{"compound": "HfTi4C2N3(110) surface", "space_group": "I4mm", "system": "slab thickness = 4.3 Å", "method": "r2SCAN", "calculated band gap [eV]": 0.0}
{"compound": "InSbSe", "space_group": "Pm", "system": "sheet, 4 layers", "method": "HISS", "calculated band gap [eV]": 0.8}
{"compound": "Li3YAs2", "system": "(10-10) film, about 11 Å thick (on the ordered crystal's own axes), with In for the outermost Li", "method": "WC", "calculated band gap [eV]": 0.0}
{"compound": "Y3GaO", "space_group": "Cmcm", "method": "HSEsol+SOC", "calculated band gap [eV]": 0.0}
{"compound": "La5Ag4Cu(101) surface", "space_group": "P4/mmm", "system": "slab thickness = 3.6 Å", "method": "vdW-DF-cx", "calculated band gap [eV]": 0.0}
{"compound": "Y3RhPd2In2Sn(010) surface", "space_group": "Amm2", "system": "slab thickness = 13.2 Å", "method": "HSE06", "calculated band gap [eV]": 0.0}
{"compound": "Cs2AuCuTeSe", "space_group": "P1", "method": "M08-SO", "calculated band gap [eV]": 4.0}
{"compound": "Ta2CN(11-20) surface", "space_group": "P-6m2", "system": "slab thickness = 4.5 Å", "method": "MS1", "calculated band gap [eV]": 0.0}
{"compound": "Zn3STe2(010) surface", "space_group": "Imm2", "system": "slab thickness = 12.4 Å", "method": "HISS", "calculated band gap [eV]": 2.7}
{"compound": "MgIn2As2", "system": "slab cut parallel to the (10-10) plane, ≈10-Å-thick layer, indices in the ordered crystal's lattice basis", "method": "HSE06", "calculated band gap [eV]": 0.0}
{"compound": "ZrSnTe4", "space_group": "Cmc21", "method": "GW (G0W0 from r²SCAN)", "calculated band gap [eV]": 0.6}
{"compound": "BaMgZnGa2(100) surface", "space_group": "I-4m2", "system": "slab thickness = 4.5 Å", "method": "r2SCAN", "calculated band gap [eV]": 0.0}